DFT results

BeZnHg3Se5 in P1, #1 | G0W0 from r2SCAN (with r2SCAN's spin-orbit coupling added) | calculated G0W0+SOC direct band gap: 1.08 eV | calculated difference between the direct and fundamental band gaps (G0W0+SOC): 0.00 eV
BaTi15C12O6 in P63/mcm | r2SCAN | theoretical density: 4.66 g/cm^3 | signed distance to the hull of all other phases (positive above): 22 meV/atom | atomisation energy per atom: 6.98 eV per atom | Fermi-level density of states: 0.10 per eV per atom
Pb2Cs2O3 in P-1, #2 | HSE06 | ΔEf: -1.2 eV per atom
Be6Ga8AlSi6B3N24 in P1 | HSE06 | ΔEf: -1.0 eV per atom